First-principles data

| compound | space group | system | functional | remark | result |
|---|---|---|---|---|---|
| intermetallic ScRu2 | P63/mmc | neutral Ru-site vacancy (site 1 of 2), periodic cell with 36 atoms | r²SCAN | - | density of electronic states g(E) within roughly 0.4 eV on either side of the Fermi level 0.967 states/eV per atom |
| C15 Pt2Ca | - | neutral Ca-site vacancy, periodic cell with 24 atoms | GGA-PBE | - | density of electronic states g(E) within roughly 0.4 eV on either side of the Fermi level 0.535 states/eV per atom |
| barium tantalum oxide BaTa3O6 | Cm | neutral Ta interstitial, periodic cell with 30 atoms | GGA-PBEsol | - | density of electronic states g(E) within roughly 0.4 eV on either side of the Fermi level 0.311 states/eV per atom |
| MoTiS3Te | P3m1 | neutral S-site vacancy (site 2 of 3), periodic cell with 24 atoms | r²SCAN | - | density of electronic states g(E) within roughly 0.4 eV on either side of the Fermi level 0.275 states/eV per atom; max. atomic spin moment ms 0.000 Bohr magnetons |
| copper iron selenide CuFe5Se6 | P-3m1 | P atom occupying a Se lattice site (site 3 of 3), dopant: P, 16.7% | GGA-PBEsol | - | density of electronic states g(E) within roughly 0.4 eV on either side of the Fermi level 0.870 states/eV per atom; spin polarisation in the vicinity of the Fermi level -13.15 %; total spin magnetic moment of the cell 2.677 Bohr magnetons; max. atomic spin moment ms 1.249 Bohr magnetons |
| tantalum tungsten nitride TaWN2 | Imm2 | neutral N-site vacancy (next to 2 Ta and 4 W), periodic cell with 32 atoms | GGA-PBE | - | density of electronic states g(E) within roughly 0.4 eV on either side of the Fermi level 0.306 states/eV per atom |
| lanthanum antimonide La2Sb | I4/mmm | Sn atom occupying a Sb lattice site, 1-in-10 replacement | LDA | - | density of electronic states g(E) within roughly 0.4 eV on either side of the Fermi level 1.154 states/eV per atom |
| NbW2MoSe8 | Pmm2 | - | PBE+D3(BJ) | - | density of electronic states g(E) within roughly 0.4 eV on either side of the Fermi level 0.264 states/eV per atom |
| Pd6ZnHg | P-6m2 | - | r²SCAN | doubtful | density of electronic states g(E) within roughly 0.4 eV on either side of the Fermi level 0.729 states/eV per atom |
| intermetallic MnFeCo3Ni3 | P4mm | Pd atom occupying a Ni lattice site (next to 4 Co, 4 Fe and 4 Ni), dopant: Pd, 16.7% | LAK | - | density of electronic states g(E) within roughly 0.4 eV on either side of the Fermi level 0.617 states/eV per atom; spin polarisation in the vicinity of the Fermi level -60.09 %; total spin magnetic moment of the cell 28.1 Bohr magnetons; max. atomic spin moment ms 3.569 Bohr magnetons |
| ordered SnSSe0.5Te0.5 | P3m1 | As atom occupying a S lattice site (site 1 of 2), dopant: As, 25% | r²SCAN+rVV10 | - | density of electronic states g(E) within roughly 0.4 eV on either side of the Fermi level 0.370 states/eV per atom |
| intermetallic La2CuAl7 | P4mm | Ag atom occupying a Cu lattice site, 1-in-4 replacement | r²SCAN | - | density of electronic states g(E) within roughly 0.4 eV on either side of the Fermi level 0.345 states/eV per atom |
| Nb2TiCN2 | I4mm | - | PW91 | - | density of electronic states g(E) within roughly 0.4 eV on either side of the Fermi level 0.406 states/eV per atom |
| WTaS2Se2 | P-6m2 | neutral Se-site vacancy, periodic cell with 24 atoms | PBE+D3(BJ) | doubtful | density of electronic states g(E) within roughly 0.4 eV on either side of the Fermi level 0.419 states/eV per atom |
| cobalt nickel silicide CoNiSi4 | I41/amd | - | r²SCAN | - | density of electronic states g(E) within roughly 0.4 eV on either side of the Fermi level 0.182 states/eV per atom |
| intermetallic ScTa3Re2 | Imm2 | - | RPBE | - | density of electronic states g(E) within roughly 0.4 eV on either side of the Fermi level 0.467 states/eV per atom |